Calculated properties

Q: What does r²SCAN give for RhCa4Li3N4 (space group Pm, no. 6)?
A: The largest atomic moment is 0.45 μB, the magnetisation is 0.00 T and the lead of parallel spins over the best other order is -28 meV per magnetic atom.

Task: estimate the r2SCAN+U result for Na5CrP2O8F2 (space group P-3, no. 147) (remark: the magnetic order is undecided).
Answer: largest atomic moment 2.41 μB and magnetisation 0.16 T

Q: What does r2SCAN+rVV10 give for CaN2 (calcium diazenide) (space group I4/mmm, no. 139)?
A: The largest atomic moment is 0.25 μB, the magnetisation is 0.00 T, the size of the spin polarisation at Fermi level is 0.0 % and the lead of parallel spins over the best other order is -38 meV per magnetic atom.

Task: estimate the r2SCAN+U result for V2LiF6 (space group P4_2/mnm, no. 136).
Answer: largest atomic moment 1.92 μB, magnetisation 0.58 T, size of the spin polarisation at Fermi level 100 % and lead of parallel spins over the best other order 13 meV per magnetic atom